Computed values

[r²SCAN] (10-11)-oriented HfNb3O6 surface (R-3, no. 148), terminated by O over O and HfNb: surface energy = 1.0 J/m2
[DD-RSH-CAM] Ba2In2O5 (Ima2, no. 46), substitutional Sn impurity at the In site, Wyckoff position 4a (0, 0, 0.5) (remark: further charges may be stable): transition level above valence band (+1/0) = 3.25 eV, transition level below conduction band (+1/0) = 0.02 eV
[HSE] Ba2SiSe4 (P2_1/m, no. 11), Si on the Se site, at (0.59, 0.25, 0.36) on a 2e lattice site: transition level above valence band (-1/-2) = 2.56 eV, transition level below conduction band (-1/-2) = 0.69 eV
[r²SCAN] Tl2TiO3 (Pnma), (100) surface, ending in O over TlO: outer atoms move out from slab middle (O) = -0.12 Å
[HSE] Be2Sn2As3P (C2), Al on Be's site: transition level above valence band (+1/0) = 1.34 eV, transition level below conduction band (+1/0) = 0.03 eV
[r²SCAN] (110)-oriented KDy(CO3)2 surface (C2/c, no. 15), terminated by O over K: surface energy = 0.6 J/m2
[HSE] monoclinic HfO2 (P2_1/c, no. 14), C–C defect pair (C_O–C_O) (remark: C_O–C_O(+6) may not be converged; C_O–C_O(+4) has rearranged away from the named sites; a level of C_O–C_O may be missing): transition level above valence band (+6/+4) = 1.84 eV, transition level below conduction band (+6/+4) = 3.85 eV
[r²SCAN+rVV10 with HSE06 band edges] Sc2GeTe4 (C2/m, no. 12), Ge on the Sc site, under the most favorable growth conditions for the defect: formation energy with Fermi level at valence band top (charge -1) = 0.40 eV